Simulation summary

W3MoS8 [P-6m2], W vacancy, site 1a at 0 0 0, in the growth that favours it most
functional: r2SCAN+rVV10 with HSE06 band edges
ΔEf(q = 0) with the Fermi energy at the VBM: 4.06 eV
ΔEf(q = -1) with the Fermi energy at the VBM: 4.43 eV
ΔEf(q = -2) with the Fermi energy at the VBM: 5.39 eV

MgZn7Se8 [F-43m], Cr on Mg's site, in the growth that favours it most
functional: r2SCAN with HSE06 band edges
ΔEf(q = +2) with the Fermi energy at the VBM: -0.35 eV
ΔEf(q = +1) with the Fermi energy at the VBM: -0.17 eV
ΔEf(q = 0) with the Fermi energy at the VBM: 0.77 eV
ΔEf(q = -1) with the Fermi energy at the VBM: 2.95 eV

HgCd3Te4 [P-43m], interstitial H, in the growth that favours it most
functional: r2SCAN+rVV10 with HSE06 band edges
remark: further charges may be stable
ΔEf(q = +1) with the Fermi energy at the VBM: 1.08 eV
ΔEf(q = -1) with the Fermi energy at the VBM: 3.24 eV

brannerite-type ZnV2O6 [C2/m], Ho on Zn's site, in the growth that favours it most
functional: r2SCAN with HSE06 band edges
remark: further charges may be stable
ΔEf(q = +1) with the Fermi energy at the VBM: -1.73 eV
ΔEf(q = 0) with the Fermi energy at the VBM: 1.09 eV

Mg₃ZnO₄ [Pm3̄m], O-site vacancy (VO), site 3d at 0.5 0 0, in the growth that favours it most
functional: r2SCAN with HSE06 band edges
remark: further charges may be stable
ΔEf(q = +2) with the Fermi energy at the VBM: -1.67 eV
ΔEf(q = +1) with the Fermi energy at the VBM: 0.29 eV
ΔEf(q = 0) with the Fermi energy at the VBM: 2.81 eV

Ge₇Si₂₅ [P1], In atom occupying a Ge lattice site (InGe), site 1a at 1.0 0.99 0.25, in the growth that favours it most
functional: r2SCAN with HSE06 band edges
ΔEf(q = 0) with the Fermi energy at the VBM: 1.58 eV
ΔEf(q = -1) with the Fermi energy at the VBM: 1.61 eV

Y₃CuGeS₇ [P6₃], Ge antisite on the Y site (GeY), in the growth that favours it most
functional: r2SCAN with HSE06 band edges
ΔEf(q = 0) with the Fermi energy at the VBM: 1.69 eV
ΔEf(q = -1) with the Fermi energy at the VBM: 2.32 eV

KAu(IO₃)₄ [C2], Au-site vacancy (VAu), in equilibrium with the phases into which the crystal would decompose
functional: r2SCAN with HSE06 band edges
remark: further charges may be stable
ΔEf(q = -3) with the Fermi energy at the VBM: 9.59 eV